Calculated properties

At the RPBE//rev-vdW-DF2 level, atomic H adsorbed on Ir(111) precovered with 5.8 CH3C per nm² (1.03 nm² cell) (remark: the same calculation in rev-vdW-DF2 missed its lab check on clean surfaces) shows a formation energy (against H2(g)) of -0.19 eV and a change in adsorption energy from the clean surface (positive if weaker) of 0.18 eV.
According to r²SCAN+rVV10//rev-vdW-DF2, Si₂ surface species on a CoSi₂(111) slab with silicon termination (remark: the same calculation in rev-vdW-DF2 missed its lab check) has a formation energy (against SiH4(g) and H2(g)) of -0.22 eV.
At the r2SCAN meta-GGA level, interstitial Cl in amorphous In-Ga oxide (In:Ga = 1:1) (at a site where it rests at charge -1 as a chloride ion, with Cl bonded to In at 2.59 Å, In at 2.85 Å, In at 2.97 Å, Fermi level at the conduction band minimum, against ½Cl2) (remark: a learned potential made the glass; not checked against measurements; one site in one model) shows a formation energy (charge -1) of -0.82 eV.
At the r²SCAN+rVV10//rev-vdW-DF2 level, Mo(PF3)3 adsorbed on Si-terminated hexagonal MoSi2(10-11) (remark: the same calculation in rev-vdW-DF2 missed its lab check) shows a formation energy (against Mo(s), HF(g), PH3(g) and H2(g)) of -8.22 eV.
According to HSE06 (relaxed in HSE06), the N-for-O substitution in amorphous In-Ga oxide with 3 In to every 1 Ga (in place of an O atom that had three In neighbors at 2.06, 2.07 and 2.10 Å, Fermi level at the bottom of the conduction band, with 1/2 N₂ and 1/2 O₂ as references) (remark: a learned potential made the glass; not checked against measurements, and a related check on crystals missed; one site in one model) has a formation energy (charge +1) of 5.10 eV, a formation energy (charge 0) of 4.63 eV and a formation energy (charge -1) of 4.86 eV.
At the optB88-vdW//rev-vdW-DF2 level, atomic Ru adsorbed on Ru(0001) precovered with 9.8 CO per nm² (surface cell area 1.02 nm²) (remark: the same calculation in rev-vdW-DF2 missed its lab check on clean surfaces) shows a formation energy (against Ru(s)) of 1.41 eV and a change in adsorption energy from the clean surface (positive if weaker) of 0.15 eV.
According to RPBE//rev-vdW-DF2, an adsorbed Rh atom on Si-covered Rh(111) (Si coverage 15.9 nm⁻²) (surface cell area 1.01 nm²) (remark: the same calculation in rev-vdW-DF2 missed its lab check on clean surfaces) has a formation energy (against Rh(s)) of -0.66 eV and a change in adsorption energy from the clean surface (positive if weaker) of -2.02 eV.
According to RPBE//rev-vdW-DF2, CCHCHC surface species on a NbSi₂(10-12) slab with silicon termination (remark: the same calculation in rev-vdW-DF2 missed its lab check) has a formation energy (against CH4(g) and H2(g)) of 5.64 eV.
At the RPBE//rev-vdW-DF2 level, BHOH/Mo(110) (remark: the same calculation in rev-vdW-DF2 missed its lab check) shows a formation energy (against BH3(g), H2O(g) and H2(g)) of -2.38 eV.
According to RPBE//rev-vdW-DF2, Ti(CH3NCH2)(N(CH3)2) adsorbed on Si-terminated C49-TiSi2(021) (axes a < c < b) (remark: the same calculation in rev-vdW-DF2 missed its lab check) has a formation energy (against Ti(s), CH4(g), NH3(g) and H2(g)) of 3.37 eV.
According to optB88-vdW//rev-vdW-DF2, CNH2 adsorbed on Cu(111) (remark: the same calculation in rev-vdW-DF2 missed its lab check) has a formation energy (against CH4(g), NH3(g) and H2(g)) of 2.38 eV.
At the HSE06 hybrid DFT level, O-vacancy defect near the interface of an amorphous ZrO₂ film on amorphous SiO₂ (5.6 Å into the amorphous ZrO₂ from interface 1, site bonded to 3 Zr, E_F at the VBM of amorphous ZrO₂, vs. O₂ molecules) (remark: one site in one model; not checked against measurements) shows a formation energy (charge +1) of 1.65 eV and a formation energy (charge 0) of 6.11 eV.